r²SCAN gives PmDyO2Se [P21/m, No. 11] an energy of formation of -3.39 eV per atom.